[LDA] GeTe (P3m1, No. 156): mean density of states in a window of roughly ±0.4 eV centred on E_F = 0.145 states/eV per atom